We ran SevenNet-l3i5 (machine-learned potential) on ordered GaP0.2As0.8 (No. 160) (+1% biaxial strain in the (0001) plane) and found that its energy relative to the unstrained structure is 1.852 meV/atom and its direction-averaged in-plane stress σip (positive for tension) is 1.271 GPa.

When ordered GaTe0.5S0.5 (No. 46) (-1.5% biaxial strain in the (001) plane) is calculated with PET-OMat-S (machine-learned potential), the energy relative to the unstrained structure is 1.565 meV/atom and the direction-averaged in-plane stress σip (positive for tension) is -0.572 GPa.

We ran GGA-PBE on α-CuInSe2 (+2% uniaxial strain along [001], other dimensions held) and found that its energy relative to the unstrained structure is 1.641 meV/atom.

When In2GaAlO6 (No. 146) (+4.5% shear strain between [11-20] and [1-100]) is calculated with GGA-PBEsol, the energy relative to the unstrained structure is 6.231 meV/atom and the shear stress σs is 4.075 GPa.

We ran SevenNet-0+D3(BJ) (machine-learned potential) on W2S3Se (P-3m1) (-1.2% biaxial strain in the (0001) plane) and found that its energy relative to the unstrained structure is 4.496 meV/atom and its direction-averaged in-plane stress σip (positive for tension) is -3.375 GPa.

When In2S2Se (Cc) (-4.5% biaxial strain in the (001) plane) is calculated with PET-MAD-S 1.6 (machine-learned potential), the energy relative to the unstrained structure is 44.21 meV/atom and the direction-averaged in-plane stress σip (positive for tension) is -6.998 GPa.

When HfZrO4 (P21) (+0.8% biaxial strain in the (100) plane) is calculated with GGA-PBE, the energy relative to the unstrained structure is 1.630 meV/atom and the direction-averaged in-plane stress σip (positive for tension) is 3.003 GPa.

When marcasite-type OsP2 (+1.6% uniaxial strain along [010]) is calculated with GGA-PBE, the energy relative to the unstrained structure is 5.758 meV/atom and the uniaxial stress (+ tensile, − compressive) is 7.662 GPa.